Computed values

formula & space group & functional & result \\
\hline
MoVTi3 & #160 & r2SCAN & density 5.96 g/cc; decomposition energy (negative if stable) 8 meV per atom; cohesive energy (E_coh) 4.92 eV atom⁻¹; electronic DOS g(E_F) 1.13 per eV per atom \\
Ta3W2Os & P-3m1 & r2SCAN & density 18.50 g/cc; decomposition energy (negative if stable) 4 meV per atom; cohesive energy (E_coh) 8.23 eV atom⁻¹; electronic DOS g(E_F) 0.38 per eV per atom \\
CuGdSb2 & #129 & r2SCAN & density 8.32 g/cc; decomposition energy (negative if stable) -7 meV per atom; cohesive energy (E_coh) 3.95 eV atom⁻¹; electronic DOS g(E_F) 0.31 per eV per atom \\
Sn2GaLa5 & #140 & r2SCAN & density 6.38 g/cc; decomposition energy (negative if stable) 5 meV per atom; cohesive energy (E_coh) 4.37 eV atom⁻¹; electronic DOS g(E_F) 0.79 per eV per atom \\
CuZnW2O8 & P-1 & r2SCAN+U & density 7.86 g/cc; decomposition energy (negative if stable) 8 meV per atom \\
TiCu2O3 & #36 & r2SCAN & density 4.50 g/cc; decomposition energy (negative if stable) 147 meV per atom; cohesive energy (E_coh) 5.27 eV atom⁻¹ \\
Th4SbTe3 & #123 & r2SCAN+rVV10 & density 10.46 g/cc; decomposition energy (negative if stable) 16 meV per atom; cohesive energy (E_coh) 5.68 eV atom⁻¹; electronic DOS g(E_F) 0.52 per eV per atom \\
HgMg2F6 & #162 & r2SCAN & density 5.28 g/cc; decomposition energy (negative if stable) 35 meV per atom; cohesive energy (E_coh) 4.08 eV atom⁻¹ \\
CdAsP & #24 & r2SCAN+rVV10 & density 5.18 g/cc; decomposition energy (negative if stable) 24 meV per atom; cohesive energy (E_coh) 2.78 eV atom⁻¹ \\
TiY2N2 & #166 & r2SCAN & density 5.35 g/cc; decomposition energy (negative if stable) 241 meV per atom; cohesive energy (E_coh) 5.87 eV atom⁻¹; electronic DOS g(E_F) 0.24 per eV per atom \\
NiHo2Si & #11 & r2SCAN & density 8.31 g/cc; decomposition energy (negative if stable) 30 meV per atom; electronic DOS g(E_F) 0.32 per eV per atom \\
Al4Pt2Co & #166 & r2SCAN & density 9.04 g/cc; decomposition energy (negative if stable) 1 meV per atom; cohesive energy (E_coh) 5.27 eV atom⁻¹; electronic DOS g(E_F) 0.18 per eV per atom \\